We ran GGA-PBEsol on AuInSn$_2$ (space group P4/mmm, No. 123) and found that its bulk modulus is 60 GPa. We ran GGA-PBE on In$_4$Al$_2$P$_3$Sb$_3$ (space group Cm, No. 8) and found that its bulk modulus is 49 GPa. When V3CrTe6 (space group R-3) is calculated with PET-OMat-S (machine-learned potential), the bulk modulus is 47 GPa. We ran PET-OMAD-S (machine-learned potential) on RbLaCl$_4$ (space group R-3m, No. 166) and found that its bulk modulus is 40 GPa. We ran r²SCAN on ordered KI$_{0.75}$Cl$_{0.25}$ (space group Im-3m, No. 229) and found that its bulk modulus is 16 GPa. When Ni2Cu2Al3 (space group C2/m) is calculated with EAM (force field), the bulk modulus is 82 GPa. Experimentally, MgSiO3 (perovskite, Pnma) has a bulk modulus of 261 GPa (298 K, isothermal). When MgSiO$_3$ (space group C2/m, No. 12) is calculated with GGA-PBEsol, the bulk modulus is 137 GPa. When CoCuAl$_2$ (space group P4/mmm, No. 123) is calculated with SevenNet-0 (machine-learned potential), the bulk modulus is 127 GPa. We ran PET-OMat-S (machine-learned potential) on PdNiBi$_2$ (space group P-3m1, No. 164) and found that its bulk modulus is 88 GPa. When GeSb$_2$Se$_4$ (space group R3m, No. 160) is calculated with LDA, the bulk modulus is 49 GPa. We ran LDA on BaSrF4 (space group R-3m) and found that its bulk modulus is 79 GPa. We ran PET-OMat-S (machine-learned potential) on Y2Sc3N5 (space group Immm) and found that its bulk modulus is 174 GPa.